Within PET-MAD corrected by r²SCAN, by classical dynamics, wittichenite (BiCu3S3) (element: Cu, temperature: 600, vacancies: 4) is found to have a log10 of Cu's tracer diffusion coefficient (or its upper limit) at 600 K with 4% of its sites empty, in dynamics under a potential corrected by DFT of -5.65 cm²/s, a log10 of Cu's ionic conductivity (or its upper limit) at 600 K with 4% of its sites empty, in dynamics under a potential corrected by DFT of -0.50 S/cm and an activation energy of Cu's diffusion with 4% of its sites empty, in dynamics under a potential corrected by DFT of 0.30 eV.